{"formula": "Si–O scission in Si(OH)3-OH by H3PO4(aq)", "case": "4 additional explicit H₂O, etchant at 1 mol L⁻¹, associative reaction path", "xc": "ωB97M-V/SMD//B3LYP-D4", "remark": "this method missed its lab check", "Gibbs free energy of TS3 (Si-O bond cleavage) relative to the separated reactants at 25 °C [kJ mol⁻¹]": 46.4, "G(product complex) − G(separated reactants) at 25 °C [kJ mol⁻¹]": 13.4}
{"formula": "the aqueous cleavage of the Nb-N bond of NbO(OH)2-NHNbO(OH)2 (a cluster model of the oxidised surface of a nitride of Nb) by HF2⁻", "case": "3 further explicit waters, etchant at 1 mol/L, a path on which the metal first binds the new group", "xc": "r2SCAN-D4/SMD//B3LYP-D4", "remark": "this method missed its lab check; the vibrations don't confirm a saddle; includes the metal's uptake of water; the metal may hold too few waters; forms with a further bridge, which can be much lower, were left out", "Gibbs free energy of TS3 (Nb-N bond cleavage) relative to the separated reactants at 25 °C [kJ mol⁻¹]": -102.4}
{"formula": "the aqueous cleavage of the Si-N bond of SiF3-N(CH3)2 (a cluster model of SiCN) by water", "case": "3 further explicit waters, in pure water, associative path", "xc": "r2SCAN-D4/SMD//B3LYP-D4", "remark": "this method missed its lab check; in ωB97M-V/SMD it lies below a neighboring minimum, so is no barrier from that side", "free energy of the third transition state (2 hydrogen transfers) relative to the isolated reactants at 25 °C [kJ mol⁻¹]": 6.2}
{"formula": "aqueous-phase Si–H bond scission by H2O with NH3 assistance in the Si model cluster Si(SiH3)2(OH)-H", "case": "3 additional explicit H₂O, etchant at 1 mol L⁻¹, associative reaction path", "xc": "DLPNO-CCSD(T)/CBS//B3LYP-D4 plus ωB97M-V/SMD solvation", "remark": "this method missed its lab check; in ωB97M-V/SMD it lies below a neighboring minimum, so is no barrier from that side", "Gibbs free energy change at 25 °C from the isolated reactants to the third transition state (transfer of hydrogen) [kJ mol⁻¹]": 74.4}
{"formula": "aqueous etching of the B–O linkage of the cluster B(OH)F-OSi(OH)3, modelling borosilicate glass, by HF2⁻ and NH4⁺", "case": "associative mechanism, 3 additional explicit waters, preformed etchant complex at 1 mol/L", "xc": "ωB97M-V/SMD//B3LYP-D4", "remark": "this method missed its lab check; no saddle was found, so a constrained structure stands in for it", "Gibbs free energy of TS3 (B-O bond cleavage) relative to the separated reactants at 25 °C [kJ mol⁻¹]": 27.3}
{"formula": "aqueous cleavage of the Ti-N bond of Ti(OH)3-NHTi(OH)3 (a cluster model of the oxidised surface of a nitride of Ti) by HF2⁻ with NH4⁺", "case": "3 additional explicit water molecules, 1 M preassociated etchant, incoming ligand binds to the metal first", "xc": "ωB97M-V/SMD//B3LYP-D4", "remark": "this method missed its lab check; no saddle was found, so a constrained structure stands in for it; includes the metal's uptake of water; the metal may hold too few waters; forms with a further bridge, which can be much lower, were left out", "Gibbs free energy of TS3 (Ti-N bond cleavage) relative to the separated reactants at 25 °C [kJ mol⁻¹]": -64.1}
{"formula": "reaction of H3PO4 with Si(OH)2F–OSiH3 (model compound for SiO2) that cleaves the Si–O linkage in aqueous solution", "case": "with 1 more explicit water and 1 M etchant, adduct-forming associative path", "xc": "DLPNO-CCSD(T)/CBS//B3LYP-D4 plus ωB97M-V/SMD solvation", "remark": "this method missed its lab check; in ωB97M-V/SMD it lies below a neighboring minimum, so is no barrier from that side", "Gibbs free energy of TS3 (Si-O bond cleavage) relative to the separated reactants at 25 °C [kJ mol⁻¹]": 59.3}
{"formula": "Si–Si bond rupture in aqueous medium with OH⁻ as the etching species (silicon represented by the cluster SiF3–SiH(SiH3)2)", "case": "3 additional explicit H₂O, etchant at 1 mol L⁻¹, associative reaction path", "xc": "ωB97M-V/C-PCM//B3LYP-D4", "remark": "this method missed its lab check; in ωB97M-V/SMD it lies below a neighboring minimum, so is no barrier from that side", "Gibbs free energy change at 25 °C from the isolated reactants to the third transition state (transfer of hydrogen) [kJ mol⁻¹]": -39.6, "Gibbs free energy change at 25 °C from the separated reactants to transition state 4 (H-transfer step) [kJ mol⁻¹]": -29.2}
{"formula": "Ge–Ge oxidation by H2SO5(aq) in the GeH(GeH3)(OH)-GeH3 cluster model of Ge", "case": "+3 explicit H2O, [preassociated etchant] = 1 M, stepwise oxidation", "xc": "ωB97M-V/SMD//B3LYP-D4", "remark": "this method missed its lab check; probably too high, as this functional overestimates saddles with a long O-O bond", "Gibbs energy of the third transition state relative to the separated reactants (2 Ge-O bonds form, Ge-Ge breaks and O-O breaks, 25 °C) [kJ/mol]": 104.0}
{"formula": "Si(NH2)2–NH linkage (Si–N) in the cyclic silicon nitride cluster Si(NH2)2NH(SiH2NH)3 cleaved by water in aqueous solution", "case": "+3 explicit H2O, pure H2O, associative", "xc": "ωB97M-V/SMD//B3LYP-D4", "remark": "this method missed its lab check; in ωB97M-V/SMD it lies below a neighboring minimum, so is no barrier from that side", "Gibbs free energy change at 25 °C from the isolated reactants to the third transition state (transfer of hydrogen) [kJ mol⁻¹]": 40.6}